1. freestanding HfO2 membrane with (111) faces and 5 cation layers, derived from the monoclinic P21/c polymorph, with 1 × (3 O → 2 N) substitution on each surface per 49 Å² cell: r2SCAN+rVV10 (remark: not checked against measurements) mean d(M–O_4c) at the surface 2.21 Å, Bader partial charge averaged over surface oxygen atoms bridging 4 cations -1.36 e